Simulation summary

Q: What does r2SCAN+rVV10 give for La3YS6 (space group R-3)?
A: The band gap pressure coefficient is -5.9 meV/GPa, the computed volume deformation potential of the band gap a_V is 0.38 eV, the computed rate of change of the minimum vertical gap with the natural logarithm of volume is 0.38 eV and the bulk modulus under hydrostatic loading is 63.3 GPa.